Relaxed structures from a DFT study of SiCl2I adsorbed on Si-terminated hexagonal MoSi2(10-11)

They can include metastable forms and reference structures, such as a clean host or a free molecule. Learned potentials proposed many of the starting structures, and made any amorphous part.

A slab (Cl2IMo18Si43), relaxed in rev-vdW-DF2 with the first 27 atoms held:
64
Lattice="10.3614 0 0 -1.1248 10.3002 0 0 0 22.5" pbc="T T F"
Si 4.466 0.665 6
Si 9.451 2.389 6.018
Si 7.545 4.098 6
Si 2.169 5.822 6.018
Si 0.262 7.532 6
Si 5.248 9.255 6.018
Si 1.502 1.751 6.596
Si 4.58 5.184 6.596
Si 7.659 8.617 6.596
Si 7.383 1.099 7.139
Mo 5.476 2.832 7.148
Si 0.1 4.532 7.139
Mo 8.555 6.265 7.148
Si 3.179 7.965 7.139
Mo 1.273 9.699 7.148
Mo 9.818 0.487 7.717
Mo 2.536 3.92 7.717
Mo 5.614 7.354 7.717
Si 3.408 1.566 8.296
Mo 8.417 3.292 8.287
Si 6.487 4.999 8.296
Mo 1.134 6.726 8.287
Si -0.796 8.433 8.296
Mo 4.213 10.159 8.287
Si 0.491 2.657 8.839
Si 3.57 6.09 8.839
Si 6.649 9.524 8.839
Si 1.389 0.365 9.364
Si 6.358 2.095 9.424
Si 4.458 3.811 9.358
Si 9.436 5.543 9.415
Si 7.541 7.234 9.37
Si 2.169 8.973 9.428
Si 8.758 1.476 10.048
Si 1.486 4.909 10.076
Si 4.571 8.348 10.083
Mo 2.354 2.54 10.521
Mo 5.418 5.989 10.466
Mo 8.499 9.418 10.47
Si 7.342 4.252 10.629
Si 0.06 7.684 10.563
Si 4.254 0.85 10.684
Mo 6.733 0.199 11.133
Mo 9.782 3.646 11.1
Mo 2.497 7.058 11.199
Mo 5.301 3.088 11.62
Mo 8.332 6.487 11.604
Mo 0.993 9.885 11.587
Si 0.211 1.298 11.837
Si 3.378 4.689 11.846
Si 6.459 8.145 11.842
Si 0.361 5.858 12.237
Si 3.391 9.249 12.284
Si 7.669 2.411 12.377
Si 1.358 3.535 12.787
Si 6.302 5.209 12.829
Si 4.574 6.871 12.814
Si 9.352 8.57 12.819
Si 7.638 10.288 12.807
Si 2.487 1.499 13.079
Si 4.593 2.299 13.866
Cl 8.108 2.806 14.444
I 4.128 10.176 14.832
Cl 4.491 3.324 15.674
